Simulation summary

| compound | case | method | remark | result |
|---|---|---|---|---|
| Ge (Fd-3m) doped with 1.85 at.% substitutional Ga (8.1×10²⁰ cm⁻³) | periodically doped with neutral impurities, r2SCAN cell parameters from before doping | DFT-r2SCAN | - | mean linear strain ε_lin if the fixed-cell constraint were released 0.004 %; Δa/a per unit doping concentration 0.05 Å³ |
| SnO2 (P42/mnm) heavily doped with Ti to 1.7×10²¹ cm⁻³ (6.25% substitution of Sn) | periodically doped with neutral impurities, r2SCAN cell parameters from before doping | DFT-r2SCAN | not checked against measurements | mean linear strain ε_lin if the fixed-cell constraint were released -0.276 %; stress-free strain along c -0.417 %; relative change in lattice parameter perpendicular to c at zero stress -0.205 %; Δa/a per unit doping concentration -1.60 Å³; calculated E_g(strained) − E_g(unstrained) for the dopant-induced lattice strain alone 0.102 eV |